With r2SCAN meta-GGA, we obtain for Tb2Al (Pnma) a V/N of 27 Å³ per atom.